monoclinic Sc2Mg3Ni4Al7 (space group Cm) by r²SCAN => magnetic moment 0.00 Bohr magnetons per atom
scheelite-type lead molybdate by HSE06+D3 => magnetic moment 0.00 Bohr magnetons per atom